## AuSn8Sb [C222], pressure: 2 GPa
r2SCAN meta-GGA results
remark: doubtful
density of states within about 0.2 eV of the Fermi level: 0.491 states/eV per atom

## Cd2FeClBr5 [P3m1], (0001)-plane biaxial strain: -2.25%, cell clamped out of plane
rVV10 results
density of states within about 0.2 eV of the Fermi level: 0.363 states/eV per atom
spin polarisation near the Fermi level: -100 %
largest spin moment on one atom: 3.474 μB
energy relative to the unstrained cell: 6.757 meV/atom
mean in-plane stress, positive in tension: -1.886 GPa

## HfWCSi [R3m]
r2SCAN meta-GGA results
density of states within about 0.2 eV of the Fermi level: 0.250 states/eV per atom
mean Fermi velocity: 3.685 10⁵ m/s

## WGeSi [Cm]
AM05 results
density of states within about 0.2 eV of the Fermi level: 0.142 states/eV per atom

## FeMnB8 [P2/m]
WC results
density of states within about 0.2 eV of the Fermi level: 0.196 states/eV per atom
spin polarisation near the Fermi level: -8.60 %
largest spin moment on one atom: 0.557 μB

## ZrTi2NbN4 [Cmmm]
LDA (VWN) results
density of states within about 0.2 eV of the Fermi level: 0.416 states/eV per atom

## Si4C3Ge [P3m1], pressure: 4.5 GPa
DFT-LDA results
density of states within about 0.2 eV of the Fermi level: 0.217 states/eV per atom

## HgGaSSe, sheet, +2% biaxial strain in its plane
DFT-LDA results
density of states within about 0.2 eV of the Fermi level: 0.384 states/eV per atom
energy relative to the unstrained cell: 5.807 meV/atom
mean in-plane stress, positive in tension: 1.809 N/m